Simulation summary

When the etch step (*Si)SiF3 + H2O(g) → *SiH + SiF3(OH)(g) (H2O breaking the last Si-Si back bond; once the site has reacted with 2 F2) on Si(100)-(2×1), with one F on each dimer atom (1.18 nm² cell) is calculated with r2SCAN+rVV10 (remark: this method missed its lab check on barriers; a higher saddle may lie on the way; the saddle covers only a later part of the step), the intrinsic activation barrier (referenced to the adsorbed reactants) is 0.74 eV, the barrier height relative to the separated reactants is 0.32 eV and the maximum energy increase from any state to any later state along the reaction path, counting desorption is 0.74 eV. We ran HSE06-D3(BJ)//r2SCAN+rVV10 with a ωB97M-V cluster correction on the etch step (*O)3Si(CH3) + HCl(g) → (*O)2SiCl(CH3) + *OH (HCl breaking the Si-O back bond) on amorphous SiO2 with 4.1 Si-CH3 per nm² (at the Si that starts bonded to O at 1.62, O at 1.64, O at 1.67 and C at 1.85 Å, whose 1.62 Å bond breaks, 1.45 nm² cell) (remark: r2SCAN+rVV10 missed its lab check on barriers; a higher saddle may lie on the way; may include the release of crowding strain; one patch of a glass that a learned potential made; one site of one small amorphous model; the saddle covers only part of the step) and found that its intrinsic activation barrier (referenced to the adsorbed reactants) is 1.21 eV, its barrier height relative to the separated reactants is 0.91 eV and its E_a,rev is 0.26 eV. We ran HSE06-D3(BJ)//r2SCAN+rVV10 with a ωB97M-V cluster correction on the etch step (*Si)Si(OH)3 + H2O(g) → *SiH + Si(OH)4(g) (H2O breaking the last Si-Si back bond; once the site has reacted with 2 H2O) on Si0.5Ge0.5(100)(2×1) with two H per dimer (one on each atom) (at the Si that starts bonded to O at 1.63, O at 1.64, O at 1.65 and Si at 2.36 Å, whose 2.36 Å bond breaks, 1.22 nm² cell) (remark: r2SCAN+rVV10 missed its lab check on barriers; one random arrangement of the alloy) and found that its intrinsic activation barrier (referenced to the adsorbed reactants) is 1.47 eV and its barrier height relative to the separated reactants is 1.05 eV. We ran ωB97M-V//r2SCAN+rVV10 on the etch step (*N)3SiF + H2O(g) → (*N)2SiF(OH) + *NH (H2O breaking the Si-N back bond) on amorphous Si3N4 with 4.3 NH2 and 4.3 NH per nm² (at a site where one Si atom starts bonded to F at 1.59, N at 1.73, N at 1.76, N at 1.78 Å, 1.16 nm² cell) (remark: r2SCAN+rVV10 missed its lab check on barriers; its edge-sharing tetrahedra may be unusually reactive; one patch of a glass that a learned potential made; one site of one small amorphous model; the surface is metastable, as it has a lower form) and found that its ΔE‡ relative to the adsorbed state is 1.13 eV, its TS energy relative to separated reactants is 0.53 eV and its reverse reaction barrier is 2.14 eV. When the reaction As (adatom) + Si (top layer) → As (top layer) + Si (adatom) (an adatom's exchange into the top layer) on clean Si0.5Ge0.5(001)-(2×1) strained to Si (−2.0%) (2.36 nm² cell) is calculated with r2SCAN+rVV10 (remark: not checked against measurements; one random arrangement of the alloy), the forward reaction barrier, E_a,fwd is 1.08 eV and the E_a,rev is 0.87 eV. When the reaction Ru(chd)(CO)3 → Ru(chd)(CO)2* + CO* (Ru(chd)(CO)3 = tricarbonyl(1,3-cyclohexadiene)ruthenium) on clean (100)-oriented TiN surface (1.16 nm² cell) is calculated with optB88-vdW//r2SCAN+rVV10 (remark: r2SCAN+rVV10 missed its lab check on barriers), the ΔE‡ (from the adsorbed state) is 0.60 eV and the TS energy relative to separated reactants is -0.74 eV. When the reaction thiophene → C4H4S* (with its ring open) on Ru(0001) (clean surface) (1.01 nm² cell) is calculated with rev-vdW-DF2//r2SCAN+rVV10 (remark: r2SCAN+rVV10 missed its lab check on barriers), the ΔE‡ (from the adsorbed state) is 0.21 eV and the TS energy relative to separated reactants is -2.42 eV. When the reaction RuO4 → RuO4* (between the inhibitors) at a full inhibitor layer of aniline (bound by aniline → C6H6N* + ½ H2; 5.4 per nm²), less one molecule per cell, on Cu(111) (clean surface) (1.48 nm² cell) is calculated with rev-vdW-DF2//r2SCAN+rVV10 (remark: not checked against measurements; the adsorbed precursor is ionized, so this holds only at about one per cell; the top may be a constrained point on the way into the layer), the ΔE‡ (from the adsorbed state) is 1.09 eV. We ran r2SCAN+rVV10 on the reaction PH3(g) + CH3* → PH2* + CH4(g) (exchange with a surface group; the molecule's H atom bonds to the surface group's C atom, and the rest of the molecule stays on the surface) at a surface Ga atom at the trench's edge on otherwise clean GaAs(001)-β2(2×4) (a neighbouring As bears H, 2.55 nm² cell) (remark: not checked against measurements) and found that its transition-state energy relative to the adsorbed state is 1.55 eV, its transition state energy with respect to the isolated reactants is 0.74 eV and its barrier for the back reaction of the adsorbed products is 1.09 eV. We ran r2SCAN+rVV10 on the reaction SiH4(g) → SiH3* + H* (dissociative adsorption; SiH3 goes to the C atom and H to the Si atom) at two bonded surface atoms (bare Si and bare C) on 4H-SiC (11-20) surface with the remaining sites H-covered (1.07 nm² cell) (remark: this method missed its lab check on barriers) and found that its transition-state energy relative to the adsorbed state is 0.15 eV, its transition state energy with respect to the isolated reactants is -0.24 eV, its E_a,rev is 2.48 eV and its overall activation energy, largest rise from any state to a later one is 0.15 eV. We ran r2SCAN+rVV10 on the reaction BuSH → SBu* + H* (by S-H scission; BuSH = butanethiol) on amorphous Ta2O5 with 4.7 OH per nm² (1.27 nm² cell) (remark: this method missed its lab check on barriers; one patch of a glass that a learned potential made; the slab has a lower form) and found that its ΔE‡ (from the adsorbed state) is 0.78 eV and its TS energy relative to separated reactants is -0.48 eV. We ran HSE06-D3(BJ)//r2SCAN+rVV10 on the reaction O-H* + O-AlCl2* → (O)2AlCl* + HCl (later ligand exchange; following O-H* + AlCl3 → O-AlCl2* + HCl; the grafted Al is bonded to one O and two OH of the surface) on α-Al2O3(0001), hydroxylated, 15.3 bridging OH groups/nm² (1.37 nm² cell) (remark: r2SCAN+rVV10 missed its lab check on barriers; the saddle covers only part of the step) and found that its forward reaction barrier, E_a,fwd is 0.55 eV, its barrier for the back reaction of the adsorbed products is 0.13 eV and its energetic span δE, max(E_j − E_i) with state j after state i, desorption included is 0.89 eV.